DFT results

Y6InAlN8 (P-42m)
functional: LDA
hole effective mass (harmonic mean over directions): 1.532 m_0

Sn3SO6 (Cmcm), on the lattice of Pb3SO6
functional: rev-vdW-DF2
remark: doubtful
hole effective mass (harmonic mean over directions): 4.159 m_0

Ag5PS4 (Cmc2_1)
functional: PBEsol
hole effective mass (harmonic mean over directions): 0.715 m_0

InAl2N3 (P3m1)
functional: mBJ
remark: doubtful
hole effective mass (harmonic mean over directions): 0.758 m_0

Pb6S5Se (Amm2), at 1 GPa
functional: PBEsol
remark: doubtful
hole effective mass (harmonic mean over directions): 0.181 m_0

Sr2AlNbO6 (P4/mmm)
functional: r2SCAN
remark: doubtful
hole effective mass (harmonic mean over directions): 1.261 m_0

ordered WS0.75Se1.25 (Cm), +0.75% biaxial strain in the (100) plane
functional: LDA
hole effective mass (harmonic mean over directions): 0.697 m_0

ordered Hf0.25Zr0.75O2 (P-4m2), -1.5% biaxial strain in the (001) plane
functional: PBE
remark: doubtful
hole effective mass (harmonic mean over directions): 1.252 m_0